| crystal | space group | theory | result |
|---|---|---|---|
| Ca₂Ga₂O₅ | Ima2, orthorhombic | r2SCAN+rVV10 | electrons' distance to the next band at their edge 2.55 eV; holes' least distance to the next band, among the states near their edge 0.38 eV; hole mass in the lightest direction 0.39 mₑ; distance from the holes' edge to the other spin's 0.00 eV; holes' distance to the next band at their edge 0.46 eV |
| YAlO3 | Pnma | r2SCAN+rVV10 | electrons' distance to the next band at their edge 0.21 eV; holes' least distance to the next band, among the states near their edge 0.00 eV; hole mass in the lightest direction 1.73 mₑ; hole mass in the heaviest direction 3.86 mₑ; distance from the holes' edge to the other spin's 0.00 eV; holes' distance to the next band at their edge 0.01 eV |
| ordered Cd₀.₈Zn₀.₂Te | I4̄, tetragonal | r2SCAN+rVV10 | electrons' distance to the next band at their edge 2.78 eV; holes' least distance to the next band, among the states near their edge 0.00 eV; hole mass in the lightest direction 0.57 mₑ; hole mass in the heaviest direction 0.58 mₑ; distance from the holes' edge to the other spin's 0.00 eV; holes' distance to the next band at their edge 0.00 eV |
| Ag₂ZnSiO₄ | Pc, monoclinic | r²SCAN | electrons' distance to the next band at their edge 3.45 eV; holes' least distance to the next band, among the states near their edge 0.00 eV; hole mass in the lightest direction 2.36 mₑ; hole mass in the heaviest direction 12.6 mₑ; distance from the holes' edge to the other spin's 0.00 eV; holes' distance to the next band at their edge 0.05 eV |
| BaSrCaMoO₆ | F4̄3m, cubic | r2SCAN+rVV10 | electrons' distance to the next band at their edge 1.15 eV; holes' least distance to the next band, among the states near their edge 0.00 eV; hole mass in the lightest direction 2.38 mₑ; hole mass in the heaviest direction 2.38 mₑ; distance from the holes' edge to the other spin's 0.00 eV; holes' distance to the next band at their edge 0.00 eV |
| Ca₂GdRuO₆ | C2/m, monoclinic | r2SCAN+rVV10 | electrons' distance to the next band at their edge 0.41 eV; holes' least distance to the next band, among the states near their edge 0.04 eV; hole mass in the lightest direction 2.75 mₑ; hole mass in the heaviest direction 5.25 mₑ; distance from the holes' edge to the other spin's 0.00 eV; holes' distance to the next band at their edge 0.18 eV |
| Zn₃BeO₄ | I4̄2m, tetragonal | r2SCAN+rVV10 | electrons' distance to the next band at their edge 3.98 eV; holes' least distance to the next band, among the states near their edge 0.00 eV; hole mass in the lightest direction 1.60 mₑ; hole mass in the heaviest direction 1.72 mₑ; distance from the holes' edge to the other spin's 0.00 eV; holes' distance to the next band at their edge 0.00 eV |
| CdGeAsP | I2₁2₁2₁, orthorhombic | r2SCAN+rVV10 | electrons' distance to the next band at their edge 0.78 eV; holes' least distance to the next band, among the states near their edge 0.11 eV; hole mass in the lightest direction 0.18 mₑ; hole mass in the heaviest direction 0.45 mₑ; distance from the holes' edge to the other spin's 0.00 eV; holes' distance to the next band at their edge 0.18 eV |
| ordered In₁.₅Al₀.₅O₃ | R3̄, rhombohedral | r2SCAN+rVV10 | electrons' distance to the next band at their edge 3.77 eV; holes' least distance to the next band, among the states near their edge 0.04 eV; hole mass in the lightest direction 3.26 mₑ; hole mass in the heaviest direction 4.20 mₑ; distance from the holes' edge to the other spin's 0.00 eV; holes' distance to the next band at their edge 0.26 eV |
| Ag₃Sc(PO₄)₂ | C2/m, monoclinic | r2SCAN+rVV10 | electrons' distance to the next band at their edge 2.29 eV; holes' least distance to the next band, among the states near their edge 0.49 eV; hole mass in the lightest direction 2.37 mₑ; hole mass in the heaviest direction 15.71 mₑ; distance from the holes' edge to the other spin's 0.00 eV; holes' distance to the next band at their edge 0.71 eV |
| stannite silver zinc tin sulfide | - | r2SCAN+rVV10 | electrons' distance to the next band at their edge 2.20 eV; holes' least distance to the next band, among the states near their edge 0.00 eV; hole mass in the lightest direction 0.79 mₑ; hole mass in the heaviest direction 0.90 mₑ; distance from the holes' edge to the other spin's 0.00 eV; holes' distance to the next band at their edge 0.00 eV |
| Bi₄As₂S₃ | P3̄m1, trigonal | r²SCAN | electrons' distance to the next band at their edge 0.64 eV; holes' least distance to the next band, among the states near their edge 0.06 eV; hole mass in the lightest direction 0.33 mₑ; hole mass in the heaviest direction 0.84 mₑ; distance from the holes' edge to the other spin's 0.00 eV; holes' distance to the next band at their edge 0.30 eV |
| BiCdS₂Cl | Pnma, orthorhombic | r2SCAN+rVV10 | electrons' distance to the next band at their edge 0.34 eV; holes' least distance to the next band, among the states near their edge 0.01 eV; hole mass in the lightest direction 1.84 mₑ; hole mass in the heaviest direction 2.62 mₑ; distance from the holes' edge to the other spin's 0.00 eV; holes' distance to the next band at their edge 0.29 eV |
| ilmenite-type zinc metatitanate | R3̄, rhombohedral | r²SCAN | electrons' distance to the next band at their edge 0.39 eV; holes' least distance to the next band, among the states near their edge 0.00 eV; hole mass in the lightest direction 1.70 mₑ; hole mass in the heaviest direction 1.83 mₑ; distance from the holes' edge to the other spin's 0.00 eV; holes' distance to the next band at their edge 0.56 eV |
| YCuTe₂ | P3m1, trigonal | r2SCAN+rVV10 | electrons' distance to the next band at their edge 1.87 eV; holes' least distance to the next band, among the states near their edge 0.00 eV; hole mass in the lightest direction 0.28 mₑ; hole mass in the heaviest direction 0.61 mₑ; distance from the holes' edge to the other spin's 0.00 eV; holes' distance to the next band at their edge 0.02 eV |
| CaPrCrO4 | Cmc21 | r2SCAN+rVV10 | electrons' distance to the next band at their edge 0.31 eV; holes' least distance to the next band, among the states near their edge 0.33 eV; hole mass in the lightest direction 1.99 mₑ; distance from the holes' edge to the other spin's 0.00 eV; holes' distance to the next band at their edge 0.45 eV |
| Ba₃Hf₂O₇ | I4/mmm, tetragonal | r2SCAN+rVV10 | electrons' distance to the next band at their edge 0.05 eV; holes' least distance to the next band, among the states near their edge 0.00 eV; hole mass in the lightest direction 1.25 mₑ; hole mass in the heaviest direction 4.82 mₑ; distance from the holes' edge to the other spin's 0.00 eV; holes' distance to the next band at their edge 0.26 eV |
| sodium monouranate | Pbam, orthorhombic | a calculation of effective masses (r2SCAN on HSE06's structure, without spin-orbit coupling) | electrons' distance to the next band at their edge 0.00 eV; holes' least distance to the next band, among the states near their edge 0.11 eV; hole mass in the lightest direction 2.60 mₑ; hole mass in the heaviest direction 4.80 mₑ; distance from the holes' edge to the other spin's 0.00 eV; holes' distance to the next band at their edge 0.31 eV |
| La₃YO₆ | Ia3̄, cubic | r²SCAN | electrons' distance to the next band at their edge 0.82 eV; holes' least distance to the next band, among the states near their edge 0.12 eV; hole mass in the lightest direction 1.95 mₑ; hole mass in the heaviest direction 1.95 mₑ; distance from the holes' edge to the other spin's 0.00 eV; holes' distance to the next band at their edge 0.23 eV |
| calcium orthostannate | Pbam, orthorhombic | r2SCAN+rVV10 | electrons' distance to the next band at their edge 1.59 eV; holes' least distance to the next band, among the states near their edge 0.00 eV; hole mass in the lightest direction 1.99 mₑ; hole mass in the heaviest direction 3.98 mₑ; distance from the holes' edge to the other spin's 0.00 eV; holes' distance to the next band at their edge 0.04 eV |
| Al₂Ge₂O₇ | C2/c, monoclinic | r2SCAN+rVV10 | electrons' distance to the next band at their edge 2.13 eV; holes' least distance to the next band, among the states near their edge 0.00 eV; hole mass in the lightest direction 3.86 mₑ; hole mass in the heaviest direction 12.27 mₑ; distance from the holes' edge to the other spin's 0.00 eV; holes' distance to the next band at their edge 0.14 eV |
| β-beryllium oxide | - | r2SCAN+rVV10 | electrons' distance to the next band at their edge 3.75 eV; holes' least distance to the next band, among the states near their edge 0.03 eV; hole mass in the lightest direction 1.40 mₑ; hole mass in the heaviest direction 2.95 mₑ; distance from the holes' edge to the other spin's 0.00 eV; holes' distance to the next band at their edge 0.21 eV |
| zincblende beryllium selenide | F4̄3m, cubic | r2SCAN+rVV10 | electrons' distance to the next band at their edge 1.58 eV; holes' least distance to the next band, among the states near their edge 0.00 eV; hole mass in the lightest direction 0.55 mₑ; hole mass in the heaviest direction 0.55 mₑ; distance from the holes' edge to the other spin's 0.00 eV; holes' distance to the next band at their edge 0.00 eV |
| GeSiS4 | P21/c | r²SCAN | electrons' distance to the next band at their edge 0.20 eV; holes' least distance to the next band, among the states near their edge 0.00 eV; hole mass in the lightest direction 1.17 mₑ; distance from the holes' edge to the other spin's 0.00 eV; holes' distance to the next band at their edge 0.01 eV |